Compound & Symmetry & System & Method & Mean density of states in a window of roughly ±0.2 eV centred on E$_{F}$ [states/eV per atom] & avg. Fermi velocity v$_{F}$ [10⁵ m/s] \\
\hline
ZrTe2 & P-3m1 & +1% biaxial strain in the (0001) plane & TPSS & 0.310 & 5.189 \\